r2SCAN with HSE06 band edges run on orthorhombic ZnMgO2 (space group #26), substitutional tin impurity at the zinc site, ordered alloy (remark: an unsure finite-size correction; such peaks were too low in GaN) finished: emission peak if radiative (hole capture at charge +1) = 1.92 eV
RPBE on rescaled r2SCAN geometries run on cubic TiN (space group #225), free-standing (100) nanofilm (thickness 1.06 nm), 5 atomic planes, ordered array of 5.6 H adatoms per nm² on the upper surface, at 300 K, current flow in the [001] direction (remark: not checked against measurements) finished: ballistic conductance per width = 13.8 G₀/nm, ballistic conductance per cross-sectional area = 1.00 ×10¹⁵ S/m², ratio to the bulk's ballistic conductance per area = 0.910, ratio to the bulk's conductivity (at the same constant relaxation time) = 0.817, ratio to the clean film's ballistic conductance (along the same crystal direction) = 0.862
PBEsol on HSE06 geometries run on Ge, substitutional cadmium, at the measured lattice, charge -1, spin 1/2, about Cs symmetry, nucleus: Ge with 4 Ge at 2.44 to 2.45 Å, 3.92 Å from the atom with the most spin (remark: probably depends on the cell's size; sensitive to the k-mesh; the isotropic part lacks core polarization) finished: isotropic ⁷³Ge hyperfine coupling a = -3.03 MHz, axial ⁷³Ge hyperfine coupling b (A∥ = a + 2b) = -1.25 MHz
r2SCAN ΔSCF run on amorphous indium gallium zinc oxide with an atomic ratio of In:Ga:Zn = 3:1:2, metal atom (of those within 4 Å) whose 1s level changes most at interstitial H (charge +1) (remark: not checked against measurements; a learned potential made the glass; without the cell's charged background, about 0.2 eV higher per unit of positive charge; some sites aren't minima in HSE06; some sites include a lasting rearrangement of the glass) finished: core-level In 3d binding-energy shift (relative to its element's mean in the defect-free film, lowest of 11 sites where that is In) = -0.36 eV, core-level In 3d binding-energy shift (relative to its element's mean in the defect-free film, highest of 11 sites where that is In) = 0.58 eV, core-level In 3d binding-energy shift (relative to its element's mean in the defect-free film, mean over the 5 sites where it's bonded to 5 O) = 0.17 eV